DFT results

Compound	Symmetry	System	Functional	Remark	Result
gas-phase dissociation AsH2(NMe2)⁻ → AsH2 + NMe2⁻	-	-	ωB97M-V//ωB97X-D3(BJ)	not checked against measurements; the ion is at best metastable	ΔE of dissociation at 0 K 1.03 eV
InGaZnO4 (R3m) with Sn on 25% of the In sites (3.1×10²¹ cm⁻³)	-	crystal with Ga and Zn in separate layers, periodic array of neutral dopants, at the undoped r2SCAN lattice, no spin-orbit coupling	TASK on r2SCAN geometries	not checked against measurements	EF − EC (rigid-band approximation, undoped host at the same electron concentration) 1.899 eV; rigid-band density of states at the Fermi level of the undoped host at the same electron concentration 3.3e+21 per eV per cm³
quartz (SiO2)	P3221, no. 154	Mg_Si–C_O, charge -1, spin 1/2, about C1 symmetry, nucleus: Mg with 3 O at 1.85 to 2.41 Å and 1 C at 2.06 Å, part of the defect, 2.06 Å from the atom with the most spin	HSE	the isotropic part lacks core polarization	smallest-magnitude principal value of the ²⁵Mg hyperfine tensor 7.79 MHz; ²⁵Mg principal hyperfine coupling constant of intermediate magnitude 8.45 MHz; principal value of A(²⁵Mg) with the greatest magnitude 9.08 MHz
nitrided SiO2 on Si(001)	-	O atom (bonded to 2 Si at 1.62 to 1.63 Å with an angle of 123°; 2.0 Å into the amorphous SiO2 from the interface) in a stack	HSE	one small model of the interface	ground-state intrinsic atomic orbital charge q_IAO of O -0.93 e
elementary step cyclo[C(CC)CCHCHCH]_ads → CCHCHCHCCC_ads at the Al/Co-terminated CoAl(110) surface	-	-	rev-vdW-DF2	not checked against measurements	energy of reaction with all species adsorbed separately 0.21 eV
the reaction Co(tmeda)* → Co* + tmeda* on Si-terminated CoSi2(111) precovered with 2.7 Co per nm²	-	1.12 nm² cell, tmeda: tetramethylethylenediamine	RPBE//rev-vdW-DF2	this method puts whole depositions too far uphill	energy of reaction with all species adsorbed separately -0.03 eV
gaseous CrO2Cl(NH2)⁺	-	doublet, cation of: amidochlorodioxochromium	ωB97X-D3(BJ)	-	spin population (Hirshfeld) of the chlorine atom 0.10; Hirshfeld spin population on the NH2 ligand 0.91
bare TiN(100)	-	surface Ti atom (bonded to 5 N, and to C of the adsorbate; level with the adsorbate-free surface's top heavy atom) beside intact adsorbed hexafluoroacetylacetone (enol), coverage 0.86 per nm²	RPBE ΔSCF on r2SCAN+rVV10 geometries	its lab check passed, but had no case like this; at best metastable, as a reacted form is lower	ΔEB(Ti 2p3/2) relative to the substrate line 0.15 eV
unpassivated, adsorbate-free p(2x2) Si(100) with asymmetric surface dimers	-	reaction SnCl4 → SnCl3* + Cl*, surface cell area 1.18 nm², p = 10 Pa	transition-state theory on HSE06-D3(BJ)//r2SCAN+rVV10	r2SCAN+rVV10 missed its lab check on sticking probabilities; a lower, reacted state exists; an upper limit; no saddle was found	log10 of the reaction probability at 250 °C 0.0
the gas-phase ion-pair formation e⁻ + ReO2F3 → ReOF3⁺ + O⁻ + e⁻	-	-	ωB97M-V//ωB97X-D3(BJ)	not checked against measurements	reaction threshold energy from thermochemistry at 0 K 13.68 eV
7.6×10²⁰ cm⁻³ In-doped SiC (polytype 3C, F-43m, C-site dopant fraction 1.56%)	-	regularly spaced neutral dopants, constrained to the pristine r2SCAN cell, no SO coupling	r²SCAN	not checked against measurements; one dopant per cell can't show mixed charge states	number of mobile carriers per dopant in the bands of the host 0.00
low-density non-crystalline InGaZnO4 (mass density 5.24 g/cm³)	-	Zn atom (bonded to 4 O at 1.93 to 2.01 Å), defect-free, melt-quenched sample 5	LAK on r2SCAN geometries	such values missed their lab check; a learned potential made the glass; the sign means little, as η is near 1	C_Q(⁶⁷Zn) 10.6 MHz